DFT results

[rev-vdW-DF2 on r2SCAN+rVV10 geometries] amorphous TiSi2O6, one CH4 molecule (remark: not checked against measurements; a learned potential made the glass; in some cells counted from a lower form of the glass): median lowest-site insertion energy E_ins (5 cells, free-gas reference, negative = bound) = -0.27 eV
[r2SCAN on r2SCAN+rVV10 geometries] a-SiO_x with x = 1.75 (simulation cell: Si40O70), one triplet O2 molecule (remark: not checked against measurements; the glass is a bond-switching model; the search can miss sites where the gas takes an electron or reacts): median lowest-site insertion energy E_ins (5 cells, free-gas reference, negative = bound) = -0.11 eV
[r2SCAN+rVV10] amorphous phase of ZnSnO3, one Ne atom (remark: not checked against measurements; a learned potential made the glass; in some cells the energy may include a settling of the glass, or a lower site may be missing): median lowest-site insertion energy E_ins (3 cells, free-gas reference, negative = bound) = 0.45 eV, E_sol + ΔZPE (lowest-energy site, free-gas reference, negative if bound, median of 3 cells) = 0.49 eV
[r2SCAN+rVV10] amorphous InGaZnO4, one Kr atom (remark: not checked against measurements; a learned potential made the glass; in some cells the energy may include a settling of the glass): median lowest-site insertion energy E_ins (5 cells, free-gas reference, negative = bound) = 1.68 eV, E_sol + ΔZPE (lowest-energy site, free-gas reference, negative if bound, median of 5 cells) = 1.71 eV
[rev-vdW-DF2 on r2SCAN+rVV10 geometries] amorphous phase of Ta3N5, one N2 molecule (remark: not checked against measurements; a learned potential made the glass; for the intact gas, which may also react with the glass): median lowest-site insertion energy E_ins (5 cells, free-gas reference, negative = bound) = 1.26 eV
[r2SCAN+rVV10] amorphous As2Se3, one Ar atom (remark: not checked against measurements; a learned potential made the glass): median lowest-site insertion energy E_ins (5 cells, free-gas reference, negative = bound) = -0.06 eV, E_sol + ΔZPE (lowest-energy site, free-gas reference, negative if bound, median of 5 cells) = -0.04 eV
[r2SCAN+rVV10] amorphous phase of MgAl2O4, one Kr atom (remark: not checked against measurements; a learned potential made the glass): median lowest-site insertion energy E_ins (5 cells, free-gas reference, negative = bound) = 2.09 eV, E_sol + ΔZPE (lowest-energy site, free-gas reference, negative if bound, median of 5 cells) = 2.11 eV
[rev-vdW-DF2 on r2SCAN+rVV10 geometries] amorphous CaMgSi2O6, one H2 molecule (remark: not checked against measurements; a learned potential made the glass): median lowest-site insertion energy E_ins (5 cells, free-gas reference, negative = bound) = 0.01 eV